Simulation summary

Ni2In [Cmcm], +1.5% uniaxial strain along [100]; r2SCAN-L; density of states N(E) averaged over approximately EF ± 0.2 eV 0.715 states/eV per atom
Hf3PO [Cmcm]; HSE06; density of states N(E) averaged over approximately EF ± 0.2 eV 0.396 states/eV per atom
ordered SnS1.5Te0.5 [#156], +1.5% strain applied along the [1-100] axis; rev-vdW-DF2; density of states N(E) averaged over approximately EF ± 0.2 eV 0.257 states/eV per atom; E(ε) − E(0) 1.072 meV atom⁻¹; σ (uniaxial, tension positive) 0.900 GPa
2H-NbSe2; rVV10; density of states N(E) averaged over approximately EF ± 0.2 eV 1.012 states/eV per atom
MnCoSi [#189]; OFR2; density of states N(E) averaged over approximately EF ± 0.2 eV 0.593 states/eV per atom; degree of spin polarisation around EF -13.27 %; maximum atom-resolved spin moment 3.005 μB [experiment: MnCoSi (TiNiSi type, Pnma): ordered moment = 3 μB (for Mn, approximate)]
Mg2PdAl [#123], uniaxial ε_[100] = -3.6%, ε⊥ = 0; PBEsol; density of states N(E) averaged over approximately EF ± 0.2 eV 0.331 states/eV per atom; mean Fermi velocity ⟨vF⟩ 9.175 10⁵ m/s; E(ε) − E(0) 6.884 meV atom⁻¹; σ (uniaxial, tension positive) -3.683 GPa
Nb2Mo2CN3 [P3m1], at 4.5 GPa; LDA; density of states N(E) averaged over approximately EF ± 0.2 eV 0.413 states/eV per atom
HfRh4In2Si [#123]; HSE06; density of states N(E) averaged over approximately EF ± 0.2 eV 0.351 states/eV per atom
Zr3S4Te2 [#12]; rVV10; density of states N(E) averaged over approximately EF ± 0.2 eV 0.187 states/eV per atom
Ag2CaGe [Fm-3m]; vdW-DF-C09; density of states N(E) averaged over approximately EF ± 0.2 eV 0.216 states/eV per atom; mean Fermi velocity ⟨vF⟩ 8.528 10⁵ m/s; G_VRH 11.98 GPa; isotropic Young's modulus in the Voigt–Reuss–Hill (VRH) scheme 34.08 GPa; elastic tensor component C11 73.89 GPa; elastic tensor component C12 72.75 GPa
In3GaAs3P [#123], (001) in-plane biaxial strain of +1.2%; mTASK; density of states N(E) averaged over approximately EF ± 0.2 eV 0.481 states/eV per atom
Mn2PtPdNi2 [P4/mmm]; LDA; density of states N(E) averaged over approximately EF ± 0.2 eV 1.339 states/eV per atom; degree of spin polarisation around EF 7.71 %; maximum atom-resolved spin moment 3.223 μB; M_orb for the most magnetic atomic species 0.014 μB